Calculated properties

Task: estimate the r²SCAN+rVV10 result for a BeCd3Se4(110) slab (P-43m).
Answer: E_surf 0.49 J/m2

Task: estimate the r2SCAN meta-GGA result for a Mo2W(111) slab (Fmmm).
Answer: E_surf 3.40 J/m2

Task: estimate the r²SCAN+rVV10 result for the (221) surface of La3GdO (Pm-3m).
Answer: E_surf 1.07 J/m2

Task: estimate the r2SCAN meta-GGA result for a B2NiTa(100) slab (Pnma) (nonmagnetic calculation).
Answer: E_surf 3.19 J/m2

Q: What does DFT (PBEsol) give for the (001) surface of Ti2NbSb (P4/mmm)?
A: The E_surf is 1.49 J/m2.

Task: estimate the r²SCAN+rVV10 result for a phosphorus sesquisulfide(001) slab (Pnma).
Answer: E_surf 0.20 J/m2

Task: estimate the r2SCAN meta-GGA result for an ordered Mg0.5Cd0.5Ga2S4(100) slab (P-4).
Answer: E_surf 0.76 J/m2

Q: What does r²SCAN+rVV10 give for an In2PbTe(001) slab (I-42d) (remark: perhaps lowered by a distortion)?
A: The E_surf is 0.41 J/m2.

Task: estimate the r²SCAN+rVV10 result for a GeIn4La3(301) slab (I4/mcm).
Answer: E_surf 1.08 J/m2

Task: estimate the r2SCAN meta-GGA result for an AgS2V(10-12) slab (P63/mmc).
Answer: E_surf 0.94 J/m2

Q: What does r²SCAN+rVV10 give for a Be2CuNi3(001) slab (P4/mmm) (nonmagnetic calculation)?
A: The E_surf is 2.49 J/m2.

Q: What does r²SCAN+rVV10 give for a Cs6HgO2(11-22) slab (P-31m)?
A: The E_surf is 0.15 J/m2.